{"compound": "Sr2GeO2S2", "space_group": "C2/m", "method": "DFT (PBEsol)", "remark": "doubtful", "average electron effective mass [m_0]": 0.66}
{"compound": "C17H22B10", "space_group": "P-1", "system": "at 4 GPa", "method": "r2SCAN+D3(BJ)", "first-shell H bond distance (max.) [Å]": 1.181, "volumetric change [%]": -16.14}
{"compound": "CuBeSe2", "space_group": "I-42d", "system": "+0.5% uniaxial strain along [110]", "method": "r2SCAN meta-GGA", "average volume per atom [Å^3/atom]": 18.7}
{"compound": "La4ScSbSe2", "space_group": "P2/m", "system": "on the lattice of La4BiSbSe2", "method": "DFT (PBEsol)", "average DOS within approximately ±0.2 eV of the Fermi level [states/eV per atom]": 1.349}
{"compound": "MnPtAl", "space_group": "P63/mmc", "method": "HSE06 hybrid DFT", "computed band gap [eV]": 0.00}
{"compound": "NiZrO3", "space_group": "R-3", "system": "on the lattice of NiTiO3", "method": "DFT (PBEsol)", "computed band gap [eV]": 0.77}
{"compound": "Na2H2Te", "space_group": "C2/c", "method": "sX-LDA", "remark": "doubtful", "directionally averaged hole effective mass (harmonic mean) [m_0]": 1.288}
{"compound": "Pd5Mn2Sb", "space_group": "I4/mmm", "method": "HSE06 hybrid DFT", "remark": "doubtful: it includes the strain energy of another functional's geometry", "ΔHf [eV/atom]": -0.64}
{"compound": "double perovskite Cs2CuBiCl6", "space_group": "Fm-3m", "method": "HSE06 hybrid DFT", "average volume per atom [Å^3/atom]": 29.6}
{"compound": "TaHf7N4", "space_group": "P3m1", "system": "+1.6% biaxial strain in the (0001) plane", "method": "DFT (PBEsol)", "average volume per atom [Å^3/atom]": 15.2}
{"compound": "InAl3N2As2", "space_group": "Cmm2", "method": "HSE06 hybrid DFT", "remark": "doubtful: it includes the strain energy of another functional's geometry", "ΔHf [eV/atom]": -0.47}
{"compound": "AsOF", "space_group": "Cc", "system": "+3% biaxial strain in the (100) plane", "method": "r2SCAN meta-GGA", "average electron effective mass [m_0]": 0.89}
{"compound": "Zr4C2NO", "space_group": "P2/m", "method": "SevenNet-l3i5 (machine-learned potential)", "average volume per atom [Å^3/atom]": 12.7}
{"compound": "imiterite (Ag2HgS2)", "method": "DFT (PBEsol)", "bulk modulus [GPa]": 67}
{"compound": "ZrGeW2Si2", "space_group": "Amm2", "method": "r2SCAN+SOC", "remark": "doubtful: it includes the strain energy of another functional's geometry", "ΔHf [eV/atom]": 0.12}
{"compound": "Fe3Mn2Pt4Au3", "space_group": "P2/m", "method": "DFT (PBEsol)", "average DOS within approximately ±0.4 eV of the Fermi level [states/eV per atom]": 0.991, "spin polarization P close to the Fermi level [%]": -18.33, "maximum local spin moment [μB]": 3.541}